Computed values

When EuMgSb (space group I4/mmm) is calculated with r2SCAN+SOC, the density of states within about 0.2 eV of the Fermi level is 1.496 states/eV per atom, the largest spin moment on one atom is 6.496 μB and the largest orbital moment on one atom, in size is 0.322 μB.
We ran r2SCAN on Cu<sub>2</sub>HgGeSeTe<sub>3</sub> (space group Cm) and found that its density of states within about 0.2 eV of the Fermi level is 0.054 states/eV per atom.
We ran PBEsol on Fe<sub>4</sub>Co<sub>4</sub>N (space group I4/mmm) (+3.6% shear strain between [110] and [001]) and found that its density of states within about 0.2 eV of the Fermi level is 1.006 states/eV per atom, its spin polarisation near the Fermi level is -52.07 %, its largest spin moment on one atom is 2.425 μB, its energy relative to the unstrained cell is 4.123 meV/atom and its shear stress is 3.588 GPa.
We ran WC on Y4CoCuS2 (space group Amm2) (-3% biaxial strain in the (001) plane) and found that its density of states within about 0.2 eV of the Fermi level is 0.642 states/eV per atom, its energy relative to the unstrained cell is 24.85 meV/atom and its mean in-plane stress, positive in tension is -6.840 GPa.
We ran AM05 on Y<sub>4</sub>CuZn (space group P4/mmm) (on the lattice of Y4AgZn) and found that its density of states within about 0.2 eV of the Fermi level is 1.286 states/eV per atom.
We ran PBEsol on RuCo<sub>2</sub>GeSi<sub>2</sub> (space group Amm2) (+1% uniaxial strain along [001]) (remark: doubtful: the average over energy may be far from the value at the Fermi level itself, and can even change the other way) and found that its density of states within about 0.2 eV of the Fermi level is 0.604 states/eV per atom.
We ran r2SCAN on C40 TaSi<sub>2</sub> (space group P6<sub>4</sub>22) (-0.75% biaxial strain in the (0001) plane) and found that its density of states within about 0.2 eV of the Fermi level is 0.340 states/eV per atom, its energy relative to the unstrained cell is 2.314 meV/atom and its mean in-plane stress, positive in tension is -3.412 GPa.
When TiCoPtZn (space group F-43m) is calculated with PBEsol (remark: not the ground state), the density of states within about 0.2 eV of the Fermi level is 0.476 states/eV per atom, the mean Fermi velocity is 3.235 10⁵ m/s, the spin polarisation near the Fermi level is 43.46 %, the shear modulus (Hill average) is 57.51 GPa, the Young's modulus (Hill average) is 157.2 GPa and the elastic constant C11 is 227.0 GPa.
We ran HSE06 on Sb (space group Im-3m) and found that its density of states within about 0.2 eV of the Fermi level is 0.526 states/eV per atom and its mean Fermi velocity is 16.66 10⁵ m/s.
When Co<sub>3</sub>PtAl<sub>4</sub> (space group Pmmm) is calculated with r2SCAN, the density of states within about 0.2 eV of the Fermi level is 0.412 states/eV per atom.
We ran PBEsol on V<sub>4</sub>O<sub>5</sub> (space group I4/m) (on the lattice of Ti4O5) and found that its density of states within about 0.2 eV of the Fermi level is 0.790 states/eV per atom, its spin polarisation near the Fermi level is 64.65 % and its largest spin moment on one atom is 1.085 μB.
When CrTe2 (space group Pnnm) (+1% biaxial strain in the (001) plane, other dimensions held) is calculated with OFR2 (remark: not the ground state), the density of states within about 0.2 eV of the Fermi level is 0.524 states/eV per atom and the largest spin moment on one atom is 2.615 μB.
We ran HSE06 on W (-2.25% uniaxial strain along [111]) and found that its density of states within about 0.2 eV of the Fermi level is 0.280 states/eV per atom and its mean Fermi velocity is 10.31 10⁵ m/s.
We ran OFR2 on Ba<sub>2</sub>AuCuAs<sub>2</sub> (space group P-6m2) (at 4 GPa) and found that its density of states within about 0.2 eV of the Fermi level is 0.092 states/eV per atom.
When Ta3MgN (space group Cmcm) is calculated with HSE06, the density of states within about 0.2 eV of the Fermi level is 0.219 states/eV per atom.
When YPdHg (space group P-62m) is calculated with TM, the density of states within about 0.2 eV of the Fermi level is 0.706 states/eV per atom.
We ran LDA on Ni<sub>3</sub>Pd<sub>2</sub>Al (space group C2/m) (on the lattice of Ni3Cu2Al) and found that its density of states within about 0.2 eV of the Fermi level is 0.880 states/eV per atom.
When Ti5In3 (space group Cmmm) (on the lattice of Ti5Mg3) is calculated with HSE06, the density of states within about 0.2 eV of the Fermi level is 0.602 states/eV per atom.
When Fe<sub>4</sub>Ni<sub>3</sub>Pt<sub>2</sub> (space group Imm2) is calculated with PBEsol, the density of states within about 0.2 eV of the Fermi level is 1.000 states/eV per atom, the spin polarisation near the Fermi level is -60.46 % and the largest spin moment on one atom is 2.771 μB.
When Ni<sub>7</sub>Ge (space group P-6m2) is calculated with HISS (remark: doubtful: the cell isn't fully relaxed), the density of states within about 0.2 eV of the Fermi level is 0.232 states/eV per atom, the spin polarisation near the Fermi level is -21.49 % and the largest spin moment on one atom is 0.995 μB.
We ran WC on PuGa (space group Pm-3m) and found that its density of states within about 0.2 eV of the Fermi level is 2.684 states/eV per atom, its mean Fermi velocity is 1.602 10⁵ m/s, its spin polarisation near the Fermi level is 72.13 % and its largest spin moment on one atom is 4.925 μB.
We ran r2SCAN+rVV10 on Sn3SSe3Te2 (space group P3m1) and found that its density of states within about 0.2 eV of the Fermi level is 0.210 states/eV per atom.
When Zr<sub>2</sub>Ir<sub>2</sub>Cu (space group C2/c) is calculated with HISS (remark: doubtful: it relaxed to a cell whose proportions differ from the given one's by over 8%), the density of states within about 0.2 eV of the Fermi level is 0.562 states/eV per atom.
When PrPd₂In (space group Fm-3m, #225) is calculated with OFR2, the density of states within about 0.2 eV of the Fermi level is 2.038 states/eV per atom, the mean Fermi velocity is 1.768 10⁵ m/s, the spin polarisation near the Fermi level is 71.77 % and the largest spin moment on one atom is 1.879 μB.
When Pd7Sn3 (space group C2/m) is calculated with r2SCAN, the density of states within about 0.2 eV of the Fermi level is 0.384 states/eV per atom.
We ran HSE06 on WC-type NbN (space group P-6m2) (+0.75% shear strain between [1-100] and [0001]) and found that its density of states within about 0.2 eV of the Fermi level is 0.027 states/eV per atom, its energy relative to the unstrained cell is 0.468 meV/atom and its shear stress is 1.863 GPa.
We ran r2SCAN on CuCo<sub>2</sub>CrO<sub>4</sub> (space group C2/m) (+2.4% biaxial strain in the (001) plane, other dimensions held) (remark: doubtful: the run may have ended in a false, metastable or unconverged electronic or spin state) and found that its density of states within about 0.2 eV of the Fermi level is 0.668 states/eV per atom, its spin polarisation near the Fermi level is -2.35 % and its largest spin moment on one atom is 3.678 μB.
When MnCoCd<sub>2</sub> (space group P4/mmm) is calculated with HSE06, the density of states within about 0.2 eV of the Fermi level is 0.315 states/eV per atom, the spin polarisation near the Fermi level is -27.53 % and the largest spin moment on one atom is 4.338 μB.
We ran SCAN+rVV10 on Mo<sub>3</sub>Ag (space group Pm-3n) (on the lattice of Mo3Ir) and found that its density of states within about 0.2 eV of the Fermi level is 0.707 states/eV per atom.
When CaLi (space group Pm-3m) is calculated with LAK, the density of states within about 0.2 eV of the Fermi level is 0.821 states/eV per atom and the mean Fermi velocity is 6.285 10⁵ m/s.
When TiAu<sub>4</sub> (space group I4/m) (+2% biaxial strain in the (001) plane, other dimensions held) is calculated with HSE06 (remark: doubtful: the average over energy may be far from the value at the Fermi level itself, and can even change the other way), the density of states within about 0.2 eV of the Fermi level is 0.321 states/eV per atom.
We ran optB86b-vdW on Ni<sub>3</sub>In (space group Pm-3m) and found that its density of states within about 0.2 eV of the Fermi level is 1.039 states/eV per atom, its mean Fermi velocity is 2.308 10⁵ m/s, its spin polarisation near the Fermi level is -48.23 % and its largest spin moment on one atom is 0.252 μB.